Li7Sn2 (Cmmm) (relaxed using the r2SCAN functional, c the shortest axis and b the longest) was studied in r2SCAN + SOC + Boltzmann transport with a constant mean free path (remark: the same calculation in r2SCAN missed its lab check; a component's sign depends on the scattering that is assumed; so anisotropic that a polycrystal's value can lie far from the mean), where its initial slope dρ_H/dB of the ordinary Hall resistivity for B ∥ a at 295 K (negative if electron-like) equals -5.78 ×10⁻¹⁰ m³/C, its weak-field ordinary Hall coefficient at 295 K with the magnetic field along the b axis equals -6.83 ×10⁻¹⁰ m³/C, its initial slope dρ_H/dB of the ordinary Hall resistivity at 295 K for B ∥ c (negative if electron-like) equals -17.0 ×10⁻¹⁰ m³/C and its ordinary R_H at 295 K (low-field limit, directional average, negative if electron-like) equals -9.86 ×10⁻¹⁰ m³/C. Within r2SCAN+rVV10, a near-interface N dangling bond back-bonded to three Ga atoms in Al2O3/GaN(0001) (1.1 Å into the GaN from interface 2, the N face, (000-1), of GaN against Al2O3, total charge 0, reaction: N• + H2 → N-H + H) (remark: one path at one site in one model; the released atom ends up bonded, not free; a doubtful saddle; no saddle lies above both ends; not checked against measurements) is found to have an activation energy for the reverse reaction, E_a,r of 0.77 eV.